First-principles data

compound	symmetry	method	result
Eu₂Mo₂O₇	R-3m	r²SCAN+U	mean atomic volume 12.9 Å^3/atom
Ni₉AlB₈	Cmcm	r2SCAN meta-GGA	nearest-neighbour B–B distance 1.72 Å; shortest Ni–B bond length 2.06 Å; shortest Ni–Al bond length 2.43 Å
NiO₂F	P-1	r²SCAN+U+rVV10	C24 -0.1 GPa; C25 1.1 GPa; C26 0.0 GPa; C34 0.0 GPa; C35 2.8 GPa; C36 0.0 GPa
Zn₂In₂S₅	P6₃mc	r²SCAN+rVV10	occupied S 3p band center relative to the valence band maximum -3.48 eV
SrSi₆	Cmcm	r2SCAN meta-GGA	4d-projected local density of states at the Fermi level per eV per strontium atom 0.28; 3p-projected local density of states at the Fermi level per eV per silicon atom 0.16
Tl₂PaPuS₄	P2/m	r²SCAN+rVV10	DOS at the Fermi level 0.30 per eV per atom
CuAu₂	C2/m	r2SCAN meta-GGA	3d-projected local density of states at the Fermi level per eV per copper atom 0.096; 5d-projected local density of states at the Fermi level per eV per gold atom 0.081
Ag₅Zn₄Al	P4/mmm	r2SCAN meta-GGA	DOS at the Fermi level 0.22 per eV per atom